Relaxed structures from a DFT study of randomly placed Ru atoms on Rh sites in Rh (Fm-3m); 5.8 per 100 lattice sites

They can include metastable forms, forms that only their symmetry keeps from distorting, and reference structures, such as a clean host or a free molecule. Many lattices were held, and may come from another functional. Learned potentials proposed many of the starting structures, and made any amorphous part.

A periodic cell (196 Rh and 12 Ru atoms), relaxed in PBEsol with the lattice free:
208
Lattice="3.778 -9.4278 9.4337 3.7756 -7.5495 -11.3267 13.2043 5.6523 0.0031" pbc="T T T"
Rh 5.658 -7.545 -9.439
Rh 7.554 -5.656 -9.427
Rh 11.325 -5.665 -9.431
Rh 9.421 -3.761 -9.428
Rh 13.201 -3.771 -9.444
Rh 16.981 -3.784 -9.437
Rh 15.082 -1.901 -9.446
Rh 5.67 -5.655 -7.56
Rh 16.987 -5.663 -7.551
Ru 7.56 -3.756 -7.561
Rh 15.088 -3.785 -7.558
Rh 5.664 -9.428 -7.549
Rh 9.451 -9.438 -7.548
Rh 3.776 -7.551 -7.546
Rh 11.318 -7.552 -7.542
Rh 7.555 -7.548 -7.54
Rh 9.424 -5.665 -7.542
Rh 13.211 -5.675 -7.545
Rh 11.312 -3.767 -7.548
Rh 13.206 -1.891 -7.546
Rh 15.09 -0.011 -7.55
Rh 5.664 -11.311 -5.655
Rh 9.445 -11.322 -5.671
Rh 7.554 -9.426 -5.658
Rh 11.323 -9.445 -5.672
Rh 5.661 -7.554 -5.65
Rh 13.211 -7.551 -5.66
Ru 9.428 -7.541 -5.665
Rh 16.988 -7.544 -5.665
Rh 3.771 -5.661 -5.652
Rh 7.558 -5.673 -5.672
Rh 11.308 -5.671 -5.665
Rh 15.098 -5.666 -5.662
Rh 5.67 -3.772 -5.674
Rh 9.424 -3.767 -5.68
Rh 13.21 -3.774 -5.662
Rh 16.992 -3.78 -5.651
Rh 7.556 -1.901 -5.683
Rh 11.319 -1.898 -5.668
Rh 15.094 -1.88 -5.651
Rh 13.211 -0.007 -5.654
Rh 1.896 -3.785 -5.648
Rh 9.444 -13.206 -3.778
Rh 7.537 -11.308 -3.778
Rh 11.334 -11.318 -3.785
Rh 15.106 -11.328 -3.779
Ru 5.669 -9.438 -3.776
Rh 9.444 -9.427 -3.788
Rh 13.21 -9.449 -3.784
Rh 16.977 -9.447 -3.766
Rh 7.549 -7.563 -3.783
Rh 15.09 -7.562 -3.779
Rh 18.871 -7.559 -3.78
Rh 3.777 -7.544 -3.776
Rh 11.311 -7.544 -3.794
Rh 5.673 -5.657 -3.784
Rh 9.436 -5.673 -3.781
Rh 13.208 -5.665 -3.777
Rh 16.991 -5.658 -3.772
Rh 3.766 -3.784 -3.768
Rh 7.548 -3.767 -3.767
Rh 11.32 -3.782 -3.77
Rh 15.09 -3.781 -3.782
Rh 5.672 -1.887 -3.764
Rh 9.426 -1.893 -3.766
Rh 13.217 -1.882 -3.771
Rh 7.549 -0.009 -3.762
Rh 11.31 -0.009 -3.781
Ru 15.088 -0.001 -3.776
Rh 13.215 1.867 -3.772
Rh 9.443 -15.087 -1.888
Rh 7.552 -13.2 -1.896
Rh 11.328 -13.193 -1.885
Rh 15.109 -13.199 -1.893
Rh 5.663 -11.31 -1.898
Rh 9.44 -11.322 -1.879
Rh 13.2 -11.319 -1.881
Ru 16.989 -11.325 -1.892
Rh 7.545 -9.433 -1.901
Rh 11.327 -9.438 -1.888
Rh 15.1 -9.44 -1.878
Rh 18.858 -9.445 -1.888
Rh 5.655 -7.553 -1.894
Rh 9.439 -7.554 -1.885
Rh 13.22 -7.541 -1.875
Rh 16.972 -7.55 -1.882
Rh 3.754 -5.667 -1.892
Rh 7.546 -5.668 -1.894
Rh 11.325 -5.667 -1.89
Rh 15.097 -5.673 -1.882
Rh 1.89 -3.794 -1.887
Rh 5.668 -3.77 -1.891
Rh 9.426 -3.764 -1.886
Rh 13.213 -3.777 -1.888
Rh 16.987 -3.776 -1.896
Rh 3.769 -1.893 -1.887
Ru 7.545 -1.891 -1.888
Rh 11.326 -1.889 -1.889
Rh 15.093 -1.876 -1.889
Rh 5.669 -0.011 -1.887
Rh 9.425 -0.013 -1.887
Rh 13.224 -0.006 -1.884
Rh 11.326 1.885 -1.887
Rh 13.208 3.764 -1.885
Rh 7.547 -15.094 -0.004
Rh 9.459 -13.195 0.006
Rh 7.55 -11.318 -0.004
Ru 11.334 -11.339 0.021
Rh 15.097 -11.326 -0.001
Rh 5.671 -9.43 -0.003
Rh 9.455 -9.446 0
Rh 13.211 -9.448 0.002
Rh 16.97 -9.437 -0.011
Rh 18.873 -7.559 0.002
Rh 3.765 -7.534 -0.005
Rh 7.545 -7.544 -0.008
Rh 11.321 -7.548 -0.001
Ru 15.105 -7.546 -0.004
Rh 5.671 -5.654 0.004
Rh 9.431 -5.663 -0.002
Rh 13.218 -5.673 -0.001
Rh 16.974 -5.675 -0.004
Rh 3.764 -3.784 -0.007
Rh 7.547 -3.767 -0.013
Rh 11.316 -3.777 -0.006
Rh 15.091 -3.782 0.004
Rh 1.891 -1.879 0.004
Rh 5.676 -1.886 -0.006
Rh 9.423 -1.89 -0.004
Rh 13.214 -1.881 -0.001
Rh 0.002 0.001 -0.001
Rh 3.775 -0.009 -0.002
Rh 7.547 -0.007 -0.012
Rh 11.313 -0.004 0.004
Ru 15.095 -0.008 0.005
Rh 5.654 1.872 0.006
Rh 9.43 1.88 -0.002
Rh 13.222 1.866 0
Rh 11.306 3.778 0.003
Rh 7.552 -13.209 1.885
Rh 5.665 -11.316 1.874
Rh 9.454 -11.329 1.877
Ru 13.182 -11.332 1.879
Rh 7.548 -9.427 1.883
Rh 11.339 -9.449 1.876
Rh 15.089 -9.431 1.869
Rh 5.662 -7.542 1.886
Rh 9.433 -7.548 1.882
Rh 13.219 -7.55 1.874
Rh 16.978 -7.545 1.881
Rh 3.771 -5.658 1.875
Rh 7.549 -5.652 1.904
Rh 11.32 -5.662 1.885
Rh 15.096 -5.678 1.879
Rh 1.892 -3.779 1.876
Rh 5.667 -3.776 1.887
Rh 9.424 -3.774 1.894
Rh 13.211 -3.778 1.881
Rh 16.979 -3.779 1.884
Rh 3.774 -1.884 1.895
Rh 7.548 -1.898 1.902
Rh 11.323 -1.89 1.893
Rh 15.094 -1.885 1.873
Rh 5.663 -0.002 1.889
Rh 9.435 -0.001 1.881
Rh 13.215 -0.004 1.878
Rh 11.319 1.881 1.884
Rh 7.545 -11.319 3.772
Rh 5.665 -9.431 3.765
Rh 9.443 -9.436 3.769
Rh 13.21 -9.448 3.755
Rh 7.553 -7.55 3.775
Rh 15.093 -7.552 3.776
Rh 3.771 -7.546 3.77
Rh 11.324 -7.543 3.776
Rh 13.208 -5.663 3.773
Rh 16.982 -5.666 3.775
Rh 5.676 -5.646 3.78
Rh 9.427 -5.645 3.78
Rh 3.775 -3.77 3.774
Ru 7.562 -3.772 3.792
Rh 11.314 -3.774 3.782
Rh 15.092 -3.778 3.782
Rh 9.427 -1.904 3.785
Rh 13.206 -1.887 3.775
Rh 11.32 0.001 3.782
Rh 15.095 -0.007 3.773
Ru 9.419 -3.779 5.643
Rh 5.665 -11.31 5.656
Rh 7.555 -9.433 5.657
Rh 13.212 -7.553 5.66
Rh 5.659 -7.548 5.659
Rh 9.438 -7.55 5.661
Rh 3.779 -5.655 5.659
Rh 15.092 -5.659 5.665
Rh 7.559 -5.643 5.656
Rh 11.311 -5.649 5.661
Rh 13.208 -3.774 5.658
Rh 16.982 -3.78 5.658
Rh 11.312 -1.901 5.663
Rh 15.092 -1.888 5.662
Rh 5.664 -9.43 7.547
Rh 3.778 -7.54 7.548
Rh 7.55 -7.549 7.547
Rh 11.321 -7.534 7.547
Rh 9.433 -5.646 7.543
Rh 13.209 -5.651 7.558
Rh 15.085 -3.774 7.561

A periodic cell (196 Rh and 12 Ru atoms), relaxed in PBEsol with the lattice free:
208
Lattice="3.7825 -7.5444 -11.324 -11.3145 3.7824 -7.545 7.5407 11.3181 -3.7837" pbc="T T T"
Rh -1.889 3.788 -20.757
Rh 0.002 5.659 -20.755
Rh -3.766 1.898 -20.743
Rh -5.655 -1.867 -18.888
Rh -3.768 -0.002 -18.882
Rh -1.891 1.911 -18.868
Ru -3.747 3.784 -18.868
Rh 0 3.78 -18.864
Rh -1.886 5.653 -18.863
Rh 1.892 5.664 -18.875
Rh 0.009 7.568 -18.869
Rh -5.651 -3.77 -16.979
Rh -7.537 -1.877 -16.983
Rh -3.752 -1.873 -16.983
Rh -5.654 0.005 -16.979
Rh -1.872 0.002 -16.985
Rh -3.76 1.908 -16.997
Rh -0.004 1.905 -16.99
Rh 3.785 1.896 -16.979
Ru -1.9 3.782 -17.004
Rh 1.899 3.782 -16.987
Rh 5.678 3.757 -16.985
Rh -3.765 5.646 -16.999
Rh -0.003 5.652 -16.991
Rh 3.781 5.665 -16.992
Rh -1.875 7.567 -16.988
Rh 1.885 7.569 -16.991
Ru 0.006 9.433 -16.996
Rh -1.873 11.318 -16.989
Rh -3.769 -3.767 -15.097
Ru 0.016 -3.772 -15.096
Rh -5.657 -1.874 -15.09
Rh -1.864 -1.891 -15.097
Rh 1.888 -1.897 -15.097
Rh -7.536 -0.003 -15.083
Rh -3.77 0.009 -15.096
Rh 0.006 0.01 -15.103
Rh 3.795 0.015 -15.108
Rh -5.652 1.899 -15.099
Rh -1.879 1.903 -15.116
Rh 1.893 1.891 -15.1
Ru 5.68 1.885 -15.112
Rh -3.753 3.78 -15.105
Rh 0.003 3.781 -15.106
Rh 3.791 3.773 -15.108
Rh 7.543 3.756 -15.111
Rh -1.882 5.656 -15.118
Rh 1.883 5.67 -15.105
Rh 5.663 5.665 -15.108
Rh -3.765 7.56 -15.099
Rh 0.001 7.564 -15.116
Rh 3.77 7.552 -15.1
Rh -1.871 9.442 -15.112
Rh 1.876 9.441 -15.114
Rh 0.009 -5.644 -13.22
Rh -1.87 -3.768 -13.22
Rh 1.899 -3.78 -13.22
Rh -3.758 -1.882 -13.209
Rh 0.011 -1.887 -13.22
Rh 3.79 -1.879 -13.201
Rh -5.658 -0.003 -13.207
Rh -1.88 0.001 -13.208
Rh 1.9 0.006 -13.208
Rh 5.663 0.011 -13.214
Rh -7.546 1.909 -13.213
Rh -3.758 1.897 -13.221
Rh 0.005 1.892 -13.214
Rh 3.784 1.876 -13.208
Rh 7.542 1.878 -13.208
Rh -5.654 3.781 -13.205
Rh -1.876 3.778 -13.211
Rh 1.899 3.775 -13.214
Rh 5.666 3.761 -13.228
Rh 9.436 3.78 -13.228
Rh -3.764 5.663 -13.216
Rh -0.001 5.661 -13.213
Rh 3.779 5.661 -13.221
Rh 7.537 5.665 -13.215
Rh 5.665 7.55 -13.221
Rh -5.659 7.568 -13.217
Rh -1.884 7.559 -13.214
Rh 1.886 7.552 -13.217
Rh -3.767 9.437 -13.207
Rh 0.003 9.437 -13.212
Rh -1.874 11.331 -13.214
Rh 1.908 -5.653 -11.338
Rh 0.009 -3.776 -11.321
Rh 3.79 -3.786 -11.336
Rh -1.877 -1.884 -11.321
Rh 1.906 -1.875 -11.325
Rh 5.665 -1.883 -11.336
Rh -7.542 0.011 -11.321
Rh -3.771 0.005 -11.325
Rh 0.005 0.007 -11.321
Ru 3.778 -0.003 -11.331
Rh -9.418 1.906 -11.321
Rh -5.666 1.894 -11.315
Rh -1.882 1.89 -11.324
Rh 1.899 1.881 -11.322
Rh 5.663 1.867 -11.328
Rh -7.554 3.776 -11.319
Rh -3.771 3.778 -11.326
Rh 0 3.78 -11.326
Rh 3.773 3.78 -11.331
Rh 7.553 3.781 -11.332
Rh -5.661 5.667 -11.326
Rh -1.889 5.669 -11.328
Rh 1.889 5.666 -11.331
Rh 5.661 5.663 -11.325
Rh 9.445 5.658 -11.325
Rh 0.007 7.549 -11.33
Rh 7.55 7.55 -11.33
Rh -3.774 7.551 -11.326
Rh 3.774 7.551 -11.33
Rh -5.669 9.437 -11.329
Rh -1.887 9.441 -11.327
Rh 1.885 9.44 -11.328
Rh -3.772 11.327 -11.335
Rh 0.002 11.336 -11.338
Rh -1.882 13.215 -11.34
Rh 1.904 0.001 -9.452
Rh 5.665 0 -9.466
Rh 3.78 1.872 -9.455
Rh 1.893 -3.774 -9.437
Rh -3.761 -1.883 -9.429
Rh 0.012 -1.882 -9.437
Rh 3.782 -1.864 -9.448
Rh -5.668 0.017 -9.435
Rh -1.885 0.005 -9.442
Ru -7.532 1.898 -9.428
Rh -3.765 1.888 -9.433
Rh 0.008 1.892 -9.438
Rh -9.429 3.781 -9.434
Rh -5.657 3.767 -9.434
Rh -1.883 3.778 -9.435
Rh 1.895 3.78 -9.446
Rh 5.657 3.776 -9.443
Rh -7.552 5.676 -9.432
Rh -3.769 5.67 -9.434
Rh -0.002 5.667 -9.443
Rh 3.774 5.657 -9.449
Rh 7.545 5.66 -9.448
Rh -5.659 7.55 -9.443
Rh 1.893 7.549 -9.436
Rh 5.656 7.545 -9.439
Rh -1.884 7.555 -9.438
Rh -3.774 9.445 -9.437
Rh -0.004 9.43 -9.436
Rh 3.776 9.443 -9.449
Rh -1.884 11.328 -9.449
Rh 1.887 11.323 -9.438
Rh -0.001 13.214 -9.439
Rh -3.769 0.005 -7.552
Rh -5.665 1.894 -7.555
Rh 5.663 1.886 -7.557
Rh -7.551 3.771 -7.562
Rh -3.772 3.779 -7.555
Rh 0.009 3.776 -7.553
Rh -5.658 5.664 -7.551
Rh 7.545 7.548 -7.553
Rh -3.768 7.555 -7.553
Rh -1.892 9.437 -7.553
Rh 5.658 9.435 -7.552
Rh -0.005 11.318 -7.554
Rh -1.878 -1.88 -7.545
Rh 1.894 -1.873 -7.538
Rh 0.012 0.007 -7.533
Rh 3.768 0.005 -7.531
Rh -1.879 1.891 -7.548
Rh 1.893 1.881 -7.541
Rh 3.775 3.789 -7.54
Rh -1.88 5.661 -7.548
Rh 1.898 5.659 -7.545
Rh 5.651 5.664 -7.544
Rh 0.003 7.551 -7.548
Rh 3.774 7.551 -7.532
Rh 1.899 9.438 -7.548
Rh 3.775 11.308 -7.546
Rh 0.008 -1.875 -5.672
Rh -1.891 0.008 -5.654
Ru 1.887 -0.005 -5.669
Rh -3.765 1.905 -5.653
Rh 0.008 1.876 -5.664
Rh 3.77 1.879 -5.675
Rh -5.647 3.779 -5.653
Rh -1.902 3.78 -5.655
Rh 1.894 3.791 -5.668
Rh -3.771 5.655 -5.652
Rh -0.005 5.662 -5.666
Ru 3.772 5.654 -5.663
Rh -1.88 7.546 -5.659
Rh 5.639 7.547 -5.666
Rh 1.906 7.562 -5.658
Ru 3.753 9.438 -5.653
Rh 7.544 9.436 -5.672
Rh 5.644 11.313 -5.664
Rh 0.019 0.008 -3.771
Rh -5.643 1.905 -3.778
Rh -1.879 1.897 -3.761
Rh 1.879 1.887 -3.77
Rh 0.016 3.763 -3.765
Rh 3.759 3.779 -3.782
Rh 1.894 5.648 -3.774
Rh 3.766 7.552 -3.804
Rh 5.648 9.431 -3.79
Ru 0.014 1.917 -1.893
Ru 1.869 3.769 -1.885
Rh -0.002 0.008 -0.014

A periodic cell (196 Rh and 12 Ru atoms), relaxed in PBEsol with the lattice free:
208
Lattice="-0.0022 7.5446 11.3204 0.0001 -11.3177 7.5473 15.0974 -0.0014 -0.0019" pbc="T T T"
Rh 11.33 -0.01 0.009
Rh 0.004 -1.886 1.889
Rh 3.781 -1.883 1.888
Rh 7.544 -1.881 1.885
Ru 11.313 -1.884 1.887
Rh 1.884 0.003 1.89
Rh 5.658 -0.001 1.887
Rh 9.443 -0.012 1.889
Rh 13.208 -0.012 1.888
Rh 1.888 -5.655 3.777
Rh 5.663 -5.658 3.777
Rh 13.209 -5.654 3.772
Rh 3.774 -3.77 3.767
Rh 7.553 -3.767 3.764
Rh 11.327 -3.759 3.77
Rh 15.091 -3.765 3.777
Rh 1.878 -1.887 3.787
Rh 5.662 -1.89 3.777
Rh 9.447 -1.886 3.764
Rh 13.209 -1.887 3.772
Rh 0 -0.016 3.782
Rh 3.777 -0.003 3.776
Rh 7.55 -0.004 3.776
Rh 11.32 -0.011 3.762
Rh 1.876 1.898 3.773
Rh 5.66 1.889 3.77
Rh 9.437 1.896 3.76
Rh 13.22 1.893 3.77
Rh 9.435 -3.773 5.649
Rh 13.219 -0.008 5.649
Rh 1.899 -7.542 5.673
Rh 5.655 -7.543 5.677
Rh 9.419 -7.545 5.661
Rh 13.214 -7.544 5.657
Rh 0.001 -5.662 5.66
Rh 3.782 -5.662 5.678
Rh 7.546 -5.669 5.672
Rh 11.314 -5.669 5.66
Rh 1.886 -3.772 5.667
Rh 5.652 -3.776 5.674
Rh 13.22 -3.764 5.661
Ru 0.006 -1.882 5.665
Rh 3.777 -1.902 5.672
Rh 7.542 -1.891 5.666
Rh 11.321 -1.886 5.668
Rh 1.878 -0.01 5.654
Rh 5.66 -0.001 5.652
Rh 9.438 -0.006 5.659
Rh 0 1.886 5.652
Rh 3.773 1.889 5.66
Rh 7.551 1.884 5.657
Rh 11.32 1.894 5.663
Rh 5.656 3.77 5.664
Rh 1.896 -9.42 7.549
Rh 5.663 -9.411 7.548
Rh 13.209 -9.434 7.55
Ru 3.777 -7.551 7.539
Rh 15.089 -7.54 7.55
Rh 5.652 -5.669 7.548
Ru 3.763 -3.764 7.548
Rh 7.557 -3.764 7.549
Rh 11.33 -3.776 7.544
Rh 15.089 -3.766 7.542
Rh 1.886 -1.892 7.547
Rh 13.22 -1.886 7.541
Rh 0.008 -0.013 7.548
Rh 7.555 0.001 7.548
Rh 11.317 -0.008 7.548
Rh 5.661 1.882 7.549
Rh 13.211 1.885 7.547
Rh 7.549 3.766 7.547
Rh 11.322 3.773 7.545
Rh 9.426 -9.417 7.556
Ru 7.571 -7.551 7.559
Rh 11.311 -7.547 7.554
Rh 1.896 -5.659 7.556
Rh 9.424 -5.675 7.553
Rh 13.222 -5.66 7.557
Rh 5.648 -1.899 7.551
Rh 9.438 -1.879 7.559
Rh 3.761 0.003 7.552
Rh 1.88 1.875 7.556
Rh 9.439 1.873 7.557
Rh -0.002 3.776 7.558
Rh 3.772 3.771 7.552
Rh 0.004 -9.412 9.444
Rh 3.778 -9.423 9.423
Rh 7.549 -9.41 9.425
Rh 11.31 -9.421 9.431
Rh 1.883 -7.533 9.432
Rh 5.655 -7.541 9.412
Ru 9.422 -7.544 9.419
Rh 13.227 -7.539 9.44
Rh 3.776 -5.662 9.413
Rh 7.553 -5.675 9.424
Rh 11.309 -5.67 9.43
Rh 1.886 -3.791 9.425
Rh 5.645 -3.78 9.421
Rh 9.435 -3.774 9.433
Rh 13.225 -3.789 9.434
Rh 0.008 -1.874 9.438
Rh 3.77 -1.884 9.423
Rh 7.556 -1.878 9.432
Rh 11.308 -1.868 9.446
Ru 1.885 -0.005 9.43
Rh 5.662 -0.003 9.43
Ru 9.448 -0.001 9.446
Rh 13.199 -0.003 9.44
Rh 0.004 1.874 9.438
Rh 3.766 1.869 9.431
Rh 7.559 1.872 9.435
Rh 11.313 1.859 9.436
Rh 1.875 3.784 9.429
Rh 5.66 3.778 9.433
Rh 9.438 3.775 9.435
Rh 13.216 3.786 9.432
Ru 0.003 5.657 9.425
Rh 3.775 5.66 9.432
Rh 7.543 5.66 9.429
Rh 11.319 5.656 9.428
Ru -0.001 -5.679 9.453
Rh 3.773 -7.546 11.332
Rh 7.561 -7.545 11.316
Rh 11.317 -7.549 11.315
Ru 15.091 -7.532 11.308
Rh 1.874 -5.666 11.308
Rh 5.658 -5.662 11.312
Rh 9.435 -5.668 11.304
Rh 13.224 -5.667 11.309
Rh 0.001 -3.782 11.313
Rh 3.775 -3.764 11.326
Rh 7.548 -3.773 11.326
Rh 11.319 -3.776 11.316
Rh 1.885 -1.881 11.308
Rh 5.662 -1.885 11.317
Rh 9.442 -1.87 11.312
Rh 13.2 -1.879 11.314
Rh 0.01 -0.001 11.309
Rh 3.763 0.002 11.313
Rh 7.554 -0.002 11.308
Ru 11.311 0.001 11.309
Rh 1.882 1.878 11.309
Rh 5.662 1.883 11.317
Rh 9.445 1.871 11.312
Rh 13.198 1.877 11.317
Rh 0.002 3.789 11.314
Rh 3.769 3.77 11.318
Rh 7.546 3.775 11.318
Rh 11.324 3.787 11.328
Rh 1.875 5.659 11.312
Rh 5.659 5.661 11.318
Rh 9.447 5.657 11.331
Rh 13.208 5.654 11.321
Rh 3.765 7.535 11.322
Rh 7.553 7.537 11.321
Rh 15.09 7.527 11.307
Rh 1.872 -7.541 13.193
Rh 9.438 -7.541 13.207
Rh 13.227 -7.548 13.2
Rh -0.002 -5.666 13.196
Rh 3.781 -5.662 13.206
Rh 7.548 -5.664 13.202
Rh 11.316 -5.66 13.201
Rh 1.883 -3.781 13.209
Rh 5.661 -3.772 13.203
Rh 9.436 -3.772 13.215
Rh 13.209 -3.774 13.202
Rh -0.002 -1.878 13.203
Rh 3.77 -1.885 13.205
Rh 7.549 -1.882 13.205
Rh 11.323 -1.879 13.194
Rh 1.885 -0.001 13.215
Rh 5.66 -0.002 13.217
Rh 9.447 0.001 13.2
Rh 13.2 0 13.202
Rh 0.002 1.874 13.204
Rh 3.77 1.888 13.208
Rh 7.544 1.881 13.206
Rh 11.324 1.874 13.196
Rh 1.882 3.779 13.212
Rh 5.662 3.768 13.205
Rh 9.447 3.782 13.208
Rh 13.199 3.78 13.202
Rh 1.871 -5.662 15.102
Rh 5.66 -5.658 15.091
Rh 9.435 -5.662 15.092
Rh 13.22 -5.661 15.098
Rh 3.772 -3.777 15.09
Rh 7.546 -3.774 15.089
Rh 11.325 -3.778 15.096
Rh 15.094 -3.778 15.103
Rh 1.886 -1.89 15.096
Rh 5.66 -1.886 15.096
Rh 9.434 -1.885 15.095
Rh 13.207 -1.889 15.092
Rh -0.002 0 15.097
Rh 3.767 -0.005 15.084
Rh 7.545 -0.001 15.093
Rh 11.327 0.002 15.094
Rh 9.433 1.886 15.09
Rh 1.877 -3.782 16.982
Rh 5.66 -3.77 16.984
Rh 9.435 -3.78 16.977
Rh 13.215 -3.784 16.981
Rh -0.001 -1.885 16.981
Rh 3.777 -1.872 16.993
Rh 7.546 -1.875 16.993
Rh 11.316 -1.878 16.977
